First-principles data

| Compound | Symmetry | System | Theory | Remark | Surface formation energy [J/m²] |
|---|---|---|---|---|---|
| Sc3Ir2Sn | P4/mmm | (101) surface, 9.0 Å film | vdW-DF3-opt2 | doubtful: it includes the strain energy of another functional's geometry | 1.80 |
| YAuSi(112̄0) slab | P6₃mc, No. 186 | 8.5 Å thin film | r²SCAN+D3(BJ)-ATM+SOC | doubtful | 1.69 |